Relaxed structures from a DFT study of S on Ta's site at the 1/2⟨111⟩ edge dislocation in Ta (Im-3m)

They can include metastable forms and reference structures, such as a clean host or a free molecule. Learned potentials proposed many of the starting structures, and made any amorphous part.

The defect in the dipole's cell (STa413), relaxed in PBEsol with the first 234 atoms held:
414
Lattice="32.7401 0 0 0.522 27.8847 -2.6796 0 0 8.0389" pbc="T T T"
Ta 11.855 17.828 -1.352
Ta 14.636 17.769 -1.359
Ta 14.77 22.425 -1.352
Ta 9.01 22.459 -1.354
Ta 11.891 22.471 -1.352
Ta 6.016 26.922 -1.368
Ta 8.977 27.024 -1.365
Ta 9.064 17.816 -1.35
Ta 17.841 26.846 -1.341
Ta 11.919 27.045 -1.347
Ta 14.866 26.98 -1.337
Ta 6.184 5.792 -0.051
Ta 9.29 5.956 -0.074
Ta 5.526 10.532 -0.064
Ta 8.22 10.731 -0.057
Ta 21.366 0.99 -0.026
Ta 18.372 1.148 -0.014
Ta 3.452 1.175 -0.011
Ta 6.456 1.334 -0.024
Ta 15.372 1.312 -0.002
Ta 9.433 1.44 -0.022
Ta 12.394 1.43 0
Ta 24.4 5.441 -0.013
Ta 27.278 5.415 -0.011
Ta 30.16 5.448 -0.01
Ta 0.31 5.53 -0.017
Ta 21.514 5.519 -0.007
Ta 3.221 5.647 -0.031
Ta 18.609 5.633 0.006
Ta 15.654 5.775 0.022
Ta 2.827 10.346 -0.049
Ta 18.999 10.337 0.022
Ta 16.301 10.52 0.037
Ta 13.612 10.721 0.035
Ta 10.917 10.816 -0.008
Ta 16.416 15.313 -0.011
Ta 8.166 15.443 -0.017
Ta 13.68 15.44 -0.005
Ta 10.923 15.487 -0.01
Ta 8.097 20.133 -0.005
Ta 13.757 20.134 -0.019
Ta 16.574 20.053 -0.031
Ta 10.927 20.164 -0.012
Ta 16.786 24.638 0.001
Ta 8.014 24.724 -0.022
Ta 13.852 24.733 -0.004
Ta 10.933 24.766 -0.014
Ta 12.561 5.95 0.053
Ta 7.46 8.271 1.176
Ta 10.058 8.4 1.231
Ta 26.304 3.124 1.326
Ta 29.222 3.143 1.336
Ta 23.382 3.18 1.318
Ta 32.152 3.226 1.341
Ta 20.44 3.291 1.316
Ta 2.375 3.358 1.334
Ta 17.459 3.445 1.331
Ta 5.379 3.523 1.317
Ta 14.437 3.62 1.349
Ta 8.407 3.675 1.308
Ta 11.422 3.705 1.332
Ta 26.337 7.727 1.329
Ta 29.168 7.74 1.324
Ta 23.509 7.775 1.338
Ta 31.992 7.807 1.313
Ta 2.052 7.918 1.29
Ta 4.8 8.064 1.252
Ta 18.179 12.797 1.345
Ta 7.261 13.045 1.297
Ta 10 13.134 1.318
Ta 15.557 17.735 1.316
Ta 7.211 17.77 1.335
Ta 9.994 17.827 1.328
Ta 12.784 17.816 1.326
Ta 7.087 22.419 1.327
Ta 15.732 22.398 1.326
Ta 9.971 22.469 1.326
Ta 12.85 22.462 1.329
Ta 4.022 26.824 1.318
Ta 18.84 26.792 1.334
Ta 15.854 26.941 1.343
Ta 7.006 26.964 1.311
Ta 9.959 27.041 1.319
Ta 12.899 27.032 1.338
Ta 20.7 7.869 1.353
Ta 17.931 8 1.388
Ta 15.235 8.176 1.435
Ta 15.479 12.982 1.357
Ta 12.756 13.113 1.352
Ta 12.629 8.385 1.503
Ta 4.202 5.692 2.644
Ta 7.202 5.856 2.614
Ta 10.363 5.958 2.646
Ta 3.728 10.404 2.624
Ta 6.424 10.602 2.617
Ta 9.121 10.777 2.63
Ta 1.449 1.067 2.677
Ta 19.371 1.094 2.661
Ta 4.454 1.229 2.664
Ta 16.371 1.258 2.674
Ta 7.45 1.376 2.654
Ta 13.385 1.398 2.68
Ta 10.42 1.453 2.664
Ta 25.359 5.426 2.667
Ta 28.238 5.42 2.67
Ta 22.477 5.488 2.669
Ta 31.122 5.47 2.668
Ta 1.277 5.566 2.659
Ta 19.581 5.592 2.681
Ta 16.645 5.724 2.694
Ta 13.601 5.907 2.734
Ta 19.905 10.285 2.695
Ta 17.199 10.456 2.713
Ta 14.51 10.66 2.716
Ta 11.815 10.803 2.696
Ta 17.322 15.259 2.665
Ta 6.336 15.366 2.664
Ta 14.595 15.405 2.675
Ta 9.084 15.467 2.664
Ta 11.843 15.481 2.672
Ta 9.04 20.15 2.671
Ta 14.699 20.112 2.657
Ta 11.871 20.161 2.666
Ta 17.771 24.595 2.679
Ta 6.058 24.664 2.655
Ta 8.988 24.746 2.66
Ta 14.828 24.707 2.678
Ta 11.906 24.763 2.67
Ta 8.321 8.349 3.827
Ta 5.696 8.124 3.917
Ta 27.276 3.122 4.009
Ta 21.424 3.248 3.995
Ta 24.357 3.154 4
Ta 30.196 3.165 4.017
Ta 0.395 3.265 4.02
Ta 3.371 3.411 4.008
Ta 18.457 3.39 4.005
Ta 6.389 3.582 3.99
Ta 15.448 3.561 4.022
Ta 9.412 3.696 3.997
Ta 12.428 3.689 4.02
Ta 27.281 7.724 4.008
Ta 0.189 7.84 3.988
Ta 21.633 7.833 4.026
Ta 24.45 7.754 4.015
Ta 30.111 7.757 4.001
Ta 2.975 7.963 3.957
Ta 10.906 8.393 4.021
Ta 5.456 12.93 3.983
Ta 16.379 12.921 4.033
Ta 8.17 13.087 3.979
Ta 10.92 13.139 4.009
Ta 13.668 13.081 4.038
Ta 16.476 17.695 3.991
Ta 8.136 17.797 4.011
Ta 10.925 17.831 4.008
Ta 13.711 17.797 4.004
Ta 8.049 22.442 4.005
Ta 13.809 22.446 4.009
Ta 16.695 22.367 4.003
Ta 10.931 22.473 4.006
Ta 5.021 26.875 3.994
Ta 16.845 26.896 4.022
Ta 7.993 26.998 3.992
Ta 10.939 27.048 4.005
Ta 13.882 27.01 4.021
Ta 18.849 7.953 4.055
Ta 16.126 8.109 4.093
Ta 13.497 8.335 4.184
Ta 20.37 1.039 5.337
Ta 17.372 1.202 5.349
Ta 5.456 1.284 5.339
Ta 8.444 1.413 5.335
Ta 26.318 5.417 5.347
Ta 29.198 5.43 5.35
Ta 23.439 5.462 5.347
Ta 32.085 5.498 5.346
Ta 2.246 5.605 5.333
Ta 5.189 5.74 5.317
Ta 8.249 5.922 5.276
Ta 4.627 10.466 5.299
Ta 7.32 10.672 5.3
Ta 10.018 10.806 5.327
Ta 7.25 15.409 5.342
Ta 10.004 15.482 5.346
Ta 12.814 20.15 5.343
Ta 15.638 20.085 5.333
Ta 9.983 20.16 5.349
Ta 7.038 24.697 5.336
Ta 9.961 24.76 5.342
Ta 2.45 1.121 5.352
Ta 11.407 1.449 5.353
Ta 14.378 1.357 5.36
Ta 20.549 5.554 5.356
Ta 17.63 5.677 5.368
Ta 14.644 5.837 5.394
Ta 11.507 5.959 5.377
Ta 20.815 10.236 5.369
Ta 18.097 10.394 5.388
Ta 15.404 10.589 5.397
Ta 12.712 10.77 5.39
Ta 15.508 15.362 5.352
Ta 12.762 15.465 5.354
Ta 7.156 20.11 5.358
Ta 15.805 24.675 5.359
Ta 12.879 24.753 5.352
Ta 9.189 8.391 6.52
Ta 3.892 8.011 6.624
Ta 6.586 8.191 6.572
Ta 25.331 3.135 6.682
Ta 28.249 3.129 6.692
Ta 22.405 3.211 6.675
Ta 31.172 3.193 6.699
Ta 1.382 3.31 6.697
Ta 19.451 3.338 6.679
Ta 4.373 3.466 6.682
Ta 16.456 3.501 6.696
Ta 7.401 3.637 6.664
Ta 10.419 3.708 6.684
Ta 13.432 3.663 6.708
Ta 25.393 7.737 6.691
Ta 28.225 7.728 6.686
Ta 22.569 7.802 6.701
Ta 31.052 7.78 6.677
Ta 1.123 7.877 6.66
Ta 19.771 7.909 6.722
Ta 17.279 12.858 6.708
Ta 6.357 12.991 6.659
Ta 14.575 13.037 6.719
Ta 9.083 13.117 6.666
Ta 11.839 13.132 6.7
Ta 17.023 8.051 6.76
Ta 14.357 8.252 6.83
Ta 11.758 8.401 6.805
Ta 25.51 17.136 -1.419
Ta 22.825 17.324 -1.402
Ta 20.13 17.502 -1.392
Ta 17.4 17.654 -1.373
Ta 26.652 21.935 -1.371
Ta 23.544 22.057 -1.38
Ta 20.574 22.205 -1.362
Ta 17.66 22.327 -1.357
Ta 6.121 22.392 -1.352
Ta 26.803 26.425 -1.362
Ta 23.83 26.531 -1.365
Ta 20.834 26.684 -1.352
Ta 3.017 26.769 -1.358
Ta 28.195 17.056 -1.297
Ta 30.883 17.224 -1.293
Ta 0.833 17.426 -1.309
Ta 3.54 17.598 -1.326
Ta 6.286 17.735 -1.342
Ta 29.945 21.972 -1.335
Ta 33.011 22.151 -1.341
Ta 3.219 22.287 -1.347
Ta 29.759 26.455 -1.339
Ta 32.747 26.604 -1.343
Ta 27.344 19.473 -0.07
Ta 24.768 19.569 -0.133
Ta 22.122 19.785 -0.068
Ta 27.271 0.831 -0.012
Ta 24.333 0.873 -0.027
Ta 30.212 0.884 0.003
Ta 0.446 1.012 0
Ta 24.494 10.09 -0.008
Ta 27.282 10.055 -0.011
Ta 30.07 10.098 -0.015
Ta 21.729 10.196 0.003
Ta 32.834 10.199 -0.027
Ta 27.285 14.735 -0.013
Ta 24.536 14.819 -0.044
Ta 30.024 14.817 0.023
Ta 21.827 14.978 -0.04
Ta 32.735 14.974 0.02
Ta 2.701 15.15 0.001
Ta 19.133 15.154 -0.024
Ta 5.421 15.318 -0.012
Ta 2.491 19.928 0.026
Ta 19.376 19.93 -0.045
Ta 5.277 20.05 0.006
Ta 28.777 24.148 -0.002
Ta 25.774 24.186 -0.021
Ta 22.747 24.327 -0.016
Ta 31.804 24.304 -0.012
Ta 2.088 24.477 -0.02
Ta 19.745 24.496 -0.004
Ta 5.071 24.625 -0.026
Ta 29.911 19.576 0.141
Ta 32.513 19.773 0.079
Ta 26.356 12.403 1.324
Ta 29.118 12.431 1.341
Ta 23.605 12.489 1.318
Ta 31.862 12.541 1.336
Ta 20.881 12.634 1.332
Ta 1.846 12.692 1.32
Ta 4.553 12.869 1.308
Ta 26.34 17.05 1.268
Ta 23.708 17.261 1.28
Ta 21.028 17.442 1.291
Ta 18.309 17.604 1.302
Ta 4.45 17.65 1.349
Ta 27.828 21.854 1.335
Ta 24.589 21.972 1.285
Ta 1.265 22.193 1.341
Ta 21.559 22.155 1.313
Ta 4.19 22.325 1.331
Ta 18.626 22.287 1.32
Ta 27.79 26.414 1.327
Ta 24.831 26.481 1.313
Ta 30.746 26.496 1.343
Ta 21.84 26.626 1.325
Ta 1.007 26.655 1.331
Ta 29.02 17.208 1.402
Ta 31.741 17.326 1.388
Ta 1.72 17.496 1.37
Ta 30.982 22.032 1.36
Ta 25.912 19.554 2.503
Ta 1.009 10.245 2.645
Ta 22.734 14.925 2.636
Ta 23.106 19.735 2.577
Ta 20.329 19.889 2.622
Ta 17.523 20.013 2.646
Ta 26.782 24.13 2.645
Ta 25.314 0.848 2.657
Ta 28.25 0.839 2.674
Ta 22.359 0.945 2.653
Ta 31.199 0.92 2.686
Ta 25.422 10.07 2.668
Ta 28.212 10.063 2.669
Ta 30.993 10.128 2.661
Ta 22.648 10.157 2.678
Ta 25.445 14.766 2.657
Ta 28.186 14.764 2.676
Ta 30.925 14.873 2.701
Ta 0.895 15.035 2.687
Ta 20.035 15.101 2.652
Ta 3.608 15.208 2.673
Ta 0.639 19.827 2.73
Ta 3.402 19.975 2.696
Ta 6.211 20.082 2.681
Ta 29.773 24.175 2.695
Ta 23.763 24.265 2.654
Ta 20.742 24.441 2.671
Ta 32.814 24.355 2.669
Ta 3.092 24.531 2.656
Ta 30.613 19.665 2.789
S 28.258 19.252 3.193
Ta 24.634 17.22 3.937
Ta 24.52 12.449 3.996
Ta 27.281 12.399 4.007
Ta 30.041 12.456 4.017
Ta 21.788 12.583 4.005
Ta 32.78 12.58 4.009
Ta 2.754 12.746 3.992
Ta 19.081 12.746 4.02
Ta 27.297 17.053 4.021
Ta 21.942 17.395 3.96
Ta 32.674 17.363 4.045
Ta 2.634 17.544 4.037
Ta 19.225 17.559 3.971
Ta 5.37 17.694 4.021
Ta 28.799 21.843 4.031
Ta 25.541 21.953 3.958
Ta 22.534 22.103 3.982
Ta 32.012 22.085 4.019
Ta 2.245 22.244 4.014
Ta 19.596 22.244 3.996
Ta 5.157 22.361 4.008
Ta 25.818 26.444 3.99
Ta 28.767 26.428 4.013
Ta 31.739 26.541 4.02
Ta 22.837 26.575 3.998
Ta 2.012 26.712 4.004
Ta 19.835 26.738 4.012
Ta 29.997 17.164 4.067
Ta 26.526 19.512 5.238
Ta 23.92 19.667 5.225
Ta 26.294 0.834 5.343
Ta 23.348 0.905 5.333
Ta 26.351 10.059 5.347
Ta 29.143 10.075 5.346
Ta 31.917 10.158 5.337
Ta 1.92 10.293 5.318
Ta 26.357 14.726 5.347
Ta 23.636 14.869 5.312
Ta 20.936 15.041 5.325
Ta 18.233 15.211 5.339
Ta 4.515 15.263 5.35
Ta 21.221 19.842 5.29
Ta 18.451 19.973 5.318
Ta 27.787 24.138 5.331
Ta 24.765 24.224 5.339
Ta 1.085 24.421 5.342
Ta 21.745 24.388 5.347
Ta 4.084 24.582 5.333
Ta 29.231 0.857 5.357
Ta 32.19 0.963 5.363
Ta 23.568 10.12 5.355
Ta 29.116 14.777 5.367
Ta 31.847 14.906 5.377
Ta 1.807 15.086 5.363
Ta 31.646 19.699 5.434
Ta 1.581 19.879 5.389
Ta 4.344 20.013 5.368
Ta 30.789 24.237 5.351
Ta 18.756 24.546 5.358
Ta 29.078 19.445 5.558
Ta 25.436 12.415 6.679
Ta 28.204 12.408 6.693
Ta 22.696 12.535 6.681
Ta 30.956 12.486 6.697
Ta 0.944 12.632 6.685
Ta 19.981 12.688 6.694
Ta 3.652 12.806 6.67

The defect in the dipole's cell (STa413), relaxed in PBEsol with the first 233 atoms held:
414
Lattice="32.7401 0 0 0.522 27.8847 -2.6796 0 0 8.0389" pbc="T T T"
Ta 11.855 17.828 -1.352
Ta 14.636 17.769 -1.359
Ta 6.124 22.392 -1.351
Ta 14.77 22.425 -1.352
Ta 9.01 22.459 -1.354
Ta 11.891 22.471 -1.352
Ta 6.016 26.922 -1.368
Ta 8.977 27.024 -1.365
Ta 6.289 17.736 -1.341
Ta 9.064 17.816 -1.35
Ta 17.841 26.846 -1.341
Ta 11.919 27.045 -1.347
Ta 14.866 26.98 -1.337
Ta 6.184 5.792 -0.051
Ta 9.29 5.956 -0.074
Ta 5.526 10.532 -0.064
Ta 8.22 10.731 -0.057
Ta 0.45 1.016 0.001
Ta 18.372 1.148 -0.014
Ta 3.452 1.175 -0.011
Ta 6.456 1.334 -0.024
Ta 15.372 1.312 -0.002
Ta 9.433 1.44 -0.022
Ta 12.394 1.43 0
Ta 24.4 5.441 -0.013
Ta 27.278 5.415 -0.011
Ta 30.16 5.448 -0.01
Ta 0.31 5.53 -0.017
Ta 21.514 5.519 -0.007
Ta 3.221 5.647 -0.031
Ta 18.609 5.633 0.006
Ta 15.654 5.775 0.022
Ta 2.827 10.346 -0.049
Ta 18.999 10.337 0.022
Ta 16.301 10.52 0.037
Ta 13.612 10.721 0.035
Ta 10.917 10.816 -0.008
Ta 5.425 15.317 -0.012
Ta 16.416 15.313 -0.011
Ta 8.166 15.443 -0.017
Ta 13.68 15.44 -0.005
Ta 10.923 15.487 -0.01
Ta 8.097 20.133 -0.005
Ta 13.757 20.134 -0.019
Ta 10.927 20.164 -0.012
Ta 5.075 24.625 -0.025
Ta 16.786 24.638 0.001
Ta 8.014 24.724 -0.022
Ta 13.852 24.733 -0.004
Ta 10.933 24.766 -0.014
Ta 12.561 5.95 0.053
Ta 7.46 8.271 1.176
Ta 10.058 8.4 1.231
Ta 26.304 3.124 1.326
Ta 29.222 3.143 1.336
Ta 23.382 3.18 1.318
Ta 32.152 3.226 1.341
Ta 20.44 3.291 1.316
Ta 2.375 3.358 1.334
Ta 17.459 3.445 1.331
Ta 5.379 3.523 1.317
Ta 14.437 3.62 1.349
Ta 8.407 3.675 1.308
Ta 11.422 3.705 1.332
Ta 26.337 7.727 1.329
Ta 29.168 7.74 1.324
Ta 23.509 7.775 1.338
Ta 31.992 7.807 1.313
Ta 2.052 7.918 1.29
Ta 4.8 8.064 1.252
Ta 4.556 12.866 1.307
Ta 7.261 13.045 1.297
Ta 10 13.134 1.318
Ta 15.557 17.735 1.316
Ta 7.211 17.77 1.335
Ta 9.994 17.827 1.328
Ta 12.784 17.816 1.326
Ta 7.087 22.419 1.327
Ta 15.732 22.398 1.326
Ta 9.971 22.469 1.326
Ta 12.85 22.462 1.329
Ta 4.022 26.824 1.318
Ta 15.854 26.941 1.343
Ta 7.006 26.964 1.311
Ta 9.959 27.041 1.319
Ta 12.899 27.032 1.338
Ta 20.7 7.869 1.353
Ta 17.931 8 1.388
Ta 15.235 8.176 1.435
Ta 15.479 12.982 1.357
Ta 12.756 13.113 1.352
Ta 12.629 8.385 1.503
Ta 4.202 5.692 2.644
Ta 7.202 5.856 2.614
Ta 10.363 5.958 2.646
Ta 3.728 10.404 2.624
Ta 6.424 10.602 2.617
Ta 9.121 10.777 2.63
Ta 1.449 1.067 2.677
Ta 19.371 1.094 2.661
Ta 4.454 1.229 2.664
Ta 16.371 1.258 2.674
Ta 7.45 1.376 2.654
Ta 13.385 1.398 2.68
Ta 10.42 1.453 2.664
Ta 25.359 5.426 2.667
Ta 28.238 5.42 2.67
Ta 22.477 5.488 2.669
Ta 31.122 5.47 2.668
Ta 1.277 5.566 2.659
Ta 19.581 5.592 2.681
Ta 16.645 5.724 2.694
Ta 13.601 5.907 2.734
Ta 19.905 10.285 2.695
Ta 17.199 10.456 2.713
Ta 14.51 10.66 2.716
Ta 11.815 10.803 2.696
Ta 6.336 15.366 2.664
Ta 14.595 15.405 2.675
Ta 9.084 15.467 2.664
Ta 11.843 15.481 2.672
Ta 6.216 20.083 2.682
Ta 9.04 20.15 2.671
Ta 14.699 20.112 2.657
Ta 11.871 20.161 2.666
Ta 6.058 24.664 2.655
Ta 8.988 24.746 2.66
Ta 14.828 24.707 2.678
Ta 11.906 24.763 2.67
Ta 8.321 8.349 3.827
Ta 5.696 8.124 3.917
Ta 27.276 3.122 4.009
Ta 21.424 3.248 3.995
Ta 24.357 3.154 4
Ta 30.196 3.165 4.017
Ta 0.395 3.265 4.02
Ta 3.371 3.411 4.008
Ta 18.457 3.39 4.005
Ta 6.389 3.582 3.99
Ta 15.448 3.561 4.022
Ta 9.412 3.696 3.997
Ta 12.428 3.689 4.02
Ta 27.281 7.724 4.008
Ta 0.189 7.84 3.988
Ta 21.633 7.833 4.026
Ta 24.45 7.754 4.015
Ta 30.111 7.757 4.001
Ta 2.975 7.963 3.957
Ta 10.906 8.393 4.021
Ta 5.456 12.93 3.983
Ta 16.379 12.921 4.033
Ta 8.17 13.087 3.979
Ta 10.92 13.139 4.009
Ta 13.668 13.081 4.038
Ta 8.136 17.797 4.011
Ta 10.925 17.831 4.008
Ta 13.711 17.797 4.004
Ta 8.049 22.442 4.005
Ta 13.809 22.446 4.009
Ta 10.931 22.473 4.006
Ta 5.021 26.875 3.994
Ta 16.845 26.896 4.022
Ta 7.993 26.998 3.992
Ta 10.939 27.048 4.005
Ta 13.882 27.01 4.021
Ta 18.849 7.953 4.055
Ta 16.126 8.109 4.093
Ta 13.497 8.335 4.184
Ta 20.37 1.039 5.337
Ta 17.372 1.202 5.349
Ta 5.456 1.284 5.339
Ta 8.444 1.413 5.335
Ta 26.318 5.417 5.347
Ta 29.198 5.43 5.35
Ta 23.439 5.462 5.347
Ta 32.085 5.498 5.346
Ta 2.246 5.605 5.333
Ta 5.189 5.74 5.317
Ta 8.249 5.922 5.276
Ta 1.921 10.292 5.318
Ta 4.627 10.466 5.299
Ta 7.32 10.672 5.3
Ta 10.018 10.806 5.327
Ta 7.25 15.409 5.342
Ta 10.004 15.482 5.346
Ta 12.814 20.15 5.343
Ta 15.638 20.085 5.333
Ta 9.983 20.16 5.349
Ta 7.038 24.697 5.336
Ta 9.961 24.76 5.342
Ta 2.45 1.121 5.352
Ta 11.407 1.449 5.353
Ta 14.378 1.357 5.36
Ta 20.549 5.554 5.356
Ta 17.63 5.677 5.368
Ta 14.644 5.837 5.394
Ta 11.507 5.959 5.377
Ta 18.097 10.394 5.388
Ta 15.404 10.589 5.397
Ta 12.712 10.77 5.39
Ta 15.508 15.362 5.352
Ta 12.762 15.465 5.354
Ta 7.156 20.11 5.358
Ta 15.805 24.675 5.359
Ta 12.879 24.753 5.352
Ta 9.189 8.391 6.52
Ta 3.892 8.011 6.624
Ta 6.586 8.191 6.572
Ta 25.331 3.135 6.682
Ta 28.249 3.129 6.692
Ta 22.405 3.211 6.675
Ta 31.172 3.193 6.699
Ta 1.382 3.31 6.697
Ta 19.451 3.338 6.679
Ta 4.373 3.466 6.682
Ta 16.456 3.501 6.696
Ta 7.401 3.637 6.664
Ta 10.419 3.708 6.684
Ta 13.432 3.663 6.708
Ta 25.393 7.737 6.691
Ta 28.225 7.728 6.686
Ta 22.569 7.802 6.701
Ta 31.052 7.78 6.677
Ta 1.123 7.877 6.66
Ta 19.771 7.909 6.722
Ta 17.279 12.858 6.708
Ta 6.357 12.991 6.659
Ta 14.575 13.037 6.719
Ta 9.083 13.117 6.666
Ta 11.839 13.132 6.7
Ta 17.023 8.051 6.76
Ta 14.357 8.252 6.83
Ta 11.758 8.401 6.805
Ta 28.193 17.05 -1.37
Ta 25.488 17.127 -1.411
Ta 22.812 17.308 -1.388
Ta 20.119 17.492 -1.382
Ta 17.393 17.647 -1.369
Ta 23.567 22.042 -1.361
Ta 20.577 22.207 -1.358
Ta 17.66 22.332 -1.354
Ta 23.849 26.515 -1.362
Ta 3.023 26.77 -1.358
Ta 30.857 17.267 -1.29
Ta 0.807 17.448 -1.309
Ta 3.531 17.608 -1.322
Ta 26.82 21.828 -1.333
Ta 30.023 21.973 -1.295
Ta 33.028 22.138 -1.328
Ta 3.223 22.278 -1.344
Ta 26.814 26.418 -1.35
Ta 29.762 26.46 -1.331
Ta 32.754 26.604 -1.342
Ta 20.844 26.68 -1.349
S 27.245 19.223 -0.501
Ta 24.886 19.628 -0.131
Ta 22.129 19.781 -0.082
Ta 27.272 0.83 -0.008
Ta 24.335 0.87 -0.024
Ta 30.214 0.887 0.005
Ta 21.37 0.988 -0.024
Ta 24.497 10.099 -0.011
Ta 27.281 10.058 -0.017
Ta 30.07 10.091 -0.018
Ta 21.732 10.197 0.002
Ta 32.836 10.2 -0.03
Ta 24.558 14.836 -0.046
Ta 27.303 14.756 -0.021
Ta 30.041 14.794 -0.005
Ta 21.844 14.981 -0.037
Ta 32.745 14.977 0.011
Ta 2.704 15.157 -0.003
Ta 19.134 15.152 -0.022
Ta 2.45 19.93 0.025
Ta 19.379 19.935 -0.045
Ta 5.266 20.048 0.005
Ta 16.58 20.05 -0.029
Ta 28.792 24.137 0.017
Ta 25.803 24.158 -0.031
Ta 22.771 24.319 -0.011
Ta 31.823 24.304 0
Ta 2.104 24.479 -0.017
Ta 19.753 24.496 -0.001
Ta 29.586 19.598 0.148
Ta 32.4 19.782 0.062
Ta 26.366 12.416 1.31
Ta 29.128 12.417 1.326
Ta 23.618 12.501 1.314
Ta 31.875 12.53 1.331
Ta 20.891 12.634 1.329
Ta 1.855 12.691 1.316
Ta 18.184 12.802 1.345
Ta 26.459 17.185 1.256
Ta 23.746 17.278 1.269
Ta 21.032 17.443 1.285
Ta 18.31 17.602 1.303
Ta 4.45 17.654 1.348
Ta 24.589 22.003 1.307
Ta 1.268 22.193 1.341
Ta 21.555 22.158 1.316
Ta 4.192 22.319 1.332
Ta 18.628 22.293 1.323
Ta 27.79 26.414 1.337
Ta 24.838 26.475 1.317
Ta 30.754 26.504 1.346
Ta 21.846 26.625 1.326
Ta 1.016 26.659 1.33
Ta 18.84 26.792 1.337
Ta 29.14 17.079 1.378
Ta 31.771 17.319 1.372
Ta 1.719 17.497 1.36
Ta 27.791 21.853 1.359
Ta 31.019 22.027 1.36
Ta 25.559 19.542 2.535
Ta 1.011 10.245 2.644
Ta 25.461 14.79 2.632
Ta 22.745 14.924 2.632
Ta 20.039 15.093 2.649
Ta 22.975 19.723 2.567
Ta 20.278 19.886 2.623
Ta 17.509 20.014 2.646
Ta 25.314 0.847 2.662
Ta 28.25 0.838 2.677
Ta 22.361 0.942 2.653
Ta 31.201 0.923 2.684
Ta 25.421 10.077 2.667
Ta 28.211 10.059 2.663
Ta 30.996 10.119 2.658
Ta 22.65 10.157 2.676
Ta 28.205 14.742 2.662
Ta 30.947 14.857 2.693
Ta 0.911 15.033 2.687
Ta 3.609 15.213 2.674
Ta 17.328 15.261 2.666
Ta 0.632 19.834 2.712
Ta 3.401 19.971 2.695
Ta 26.803 24.137 2.665
Ta 29.809 24.205 2.685
Ta 23.777 24.273 2.674
Ta 20.755 24.441 2.677
Ta 32.841 24.369 2.672
Ta 3.1 24.533 2.658
Ta 17.772 24.595 2.683
Ta 28.114 19.465 2.774
Ta 30.691 19.637 2.764
Ta 27.282 12.402 3.996
Ta 30.048 12.437 4.01
Ta 24.526 12.455 3.994
Ta 21.794 12.58 4.002
Ta 32.784 12.583 4.006
Ta 2.755 12.749 3.993
Ta 19.083 12.743 4.02
Ta 27.288 17.045 3.957
Ta 24.603 17.18 3.951
Ta 21.915 17.371 3.965
Ta 19.215 17.548 3.978
Ta 2.621 17.555 4.041
Ta 5.363 17.699 4.023
Ta 16.479 17.694 3.993
Ta 25.652 21.949 4.008
Ta 28.955 21.941 4.041
Ta 22.558 22.113 3.999
Ta 32.033 22.101 4.028
Ta 2.248 22.239 4.016
Ta 19.601 22.253 4.003
Ta 5.157 22.356 4.01
Ta 16.696 22.366 4.006
Ta 25.824 26.439 4.001
Ta 28.778 26.433 4.024
Ta 22.843 26.577 4.001
Ta 31.756 26.556 4.023
Ta 2.021 26.716 4.007
Ta 19.839 26.737 4.014
Ta 29.978 17.174 4.062
Ta 32.661 17.38 4.052
Ta 26.394 19.431 5.175
Ta 26.294 0.834 5.346
Ta 23.35 0.902 5.331
Ta 26.349 10.062 5.345
Ta 29.142 10.07 5.343
Ta 31.919 10.157 5.334
Ta 29.132 14.738 5.341
Ta 26.372 14.758 5.325
Ta 23.634 14.864 5.315
Ta 20.932 15.029 5.326
Ta 18.23 15.204 5.342
Ta 23.831 19.641 5.255
Ta 21.18 19.832 5.3
Ta 18.438 19.974 5.323
Ta 1.1 24.424 5.348
Ta 4.089 24.579 5.336
Ta 29.23 0.859 5.361
Ta 32.193 0.968 5.363
Ta 23.57 10.122 5.351
Ta 20.816 10.238 5.368
Ta 31.845 14.915 5.374
Ta 1.802 15.097 5.362
Ta 4.512 15.269 5.351
Ta 31.564 19.722 5.442
Ta 1.545 19.885 5.394
Ta 4.332 20.011 5.371
Ta 27.794 24.135 5.371
Ta 24.793 24.21 5.352
Ta 30.813 24.25 5.36
Ta 21.76 24.382 5.356
Ta 18.76 24.548 5.362
Ta 28.951 19.522 5.471
Ta 25.442 12.432 6.673
Ta 28.204 12.402 6.681
Ta 22.699 12.534 6.679
Ta 30.963 12.481 6.692
Ta 0.95 12.636 6.681
Ta 19.982 12.686 6.696
Ta 3.654 12.809 6.67
